First-principles data

crystal & symmetry & functional & result \\
\hline
CaIn2Mg2N4 & #8 & PET-MAD-S 1.6 (machine-learned potential) & shear modulus (Hill average) 49.66 GPa; Young's modulus (Hill average) 128.1 GPa; Poisson's ratio (Hill average) 0.290; longitudinal speed of sound in a polycrystal 5.927 km/s; transverse speed of sound in a polycrystal 3.223 km/s; elastic Debye temperature 439.5 K \\
InGaV2O8 & C2/m & SevenNet-l3i5 (machine-learned potential) & shear modulus (Hill average) 40.60 GPa; Young's modulus (Hill average) 104.3 GPa; Poisson's ratio (Hill average) 0.285; longitudinal speed of sound in a polycrystal 5.577 km/s; transverse speed of sound in a polycrystal 3.060 km/s; elastic Debye temperature 429.5 K \\
Hf2InNb2 & #139 & PET-OMat-S (machine-learned potential) & shear modulus (Hill average) 47.72 GPa; Young's modulus (Hill average) 126.3 GPa; elastic constant C11 170.7 GPa; elastic constant C12 96.20 GPa; elastic constant C13 98.72 GPa; elastic constant C33 148.8 GPa \\
ClLiNa2O & #123 & GGA-PBEsol & shear modulus (Hill average) 28.12 GPa; Young's modulus (Hill average) 68.59 GPa; elastic constant C11 78.44 GPa; elastic constant C12 18.08 GPa; elastic constant C13 18.30 GPa \\
Ca2Mg3Pd2 & #12 & PET-OMat-S (machine-learned potential) & shear modulus (Hill average) 20.87 GPa; Young's modulus (Hill average) 54.11 GPa; Poisson's ratio (Hill average) 0.297; longitudinal speed of sound in a polycrystal 4.392 km/s; transverse speed of sound in a polycrystal 2.362 km/s; elastic Debye temperature 275.2 K \\
Ag3CrS4 & #215 & PET-OMat-S (machine-learned potential) & shear modulus (Hill average) 8.28 GPa; Young's modulus (Hill average) 22.02 GPa; elastic constant C11 39.37 GPa; elastic constant C12 12.76 GPa; elastic constant C44 5.96 GPa; Poisson's ratio (Hill average) 0.330 \\
Cd7S4Se2Te & #8 & PET-MAD-S 1.6 (machine-learned potential) & shear modulus (Hill average) 15.02 GPa; Young's modulus (Hill average) 41.14 GPa; highest zone-centre vibration of the computed cell 284.4 cm⁻¹; energy of mixing from Cd7S4Se3 and Cd7S4Te3 in the Imm2 structure 1.496 meV/atom; Poisson's ratio (Hill average) 0.370; longitudinal speed of sound in a polycrystal 3.748 km/s \\
O7Sc2SnTi & #8 & MACE-MPA-0 (machine-learned potential) & shear modulus (Hill average) 45.05 GPa; Young's modulus (Hill average) 120.5 GPa; Poisson's ratio (Hill average) 0.338; longitudinal speed of sound in a polycrystal 6.840 km/s; transverse speed of sound in a polycrystal 3.385 km/s; elastic Debye temperature 467.7 K \\
Mo3PtRh2 & #187 & MACE-MPA-0 (machine-learned potential) & shear modulus (Hill average) 105.7 GPa; Young's modulus (Hill average) 279.8 GPa; elastic constant C11 400.9 GPa; elastic constant C12 221.5 GPa; elastic constant C13 167.8 GPa; elastic constant C33 471.2 GPa \\
Al4Ce2GeSiZn2 & #38 & PET-OMat-S (machine-learned potential) & shear modulus (Hill average) 37.01 GPa; Young's modulus (Hill average) 95.24 GPa; Poisson's ratio (Hill average) 0.287; longitudinal speed of sound in a polycrystal 4.802 km/s; transverse speed of sound in a polycrystal 2.625 km/s; elastic Debye temperature 325.7 K \\
Ag3AlLa2 & #8 & PET-OMat-S (machine-learned potential) & shear modulus (Hill average) 15.85 GPa; Young's modulus (Hill average) 43.36 GPa; Poisson's ratio (Hill average) 0.368; longitudinal speed of sound in a polycrystal 3.264 km/s; transverse speed of sound in a polycrystal 1.492 km/s; elastic Debye temperature 172.6 K \\
Al2CrGa2 & #69 & GGA-PBEsol & shear modulus (Hill average) 71.67 GPa; Young's modulus (Hill average) 172.6 GPa; highest zone-centre vibration of the computed cell 432.5 cm⁻¹; Poisson's ratio (Hill average) 0.204; longitudinal speed of sound in a polycrystal 6.454 km/s; transverse speed of sound in a polycrystal 3.934 km/s \\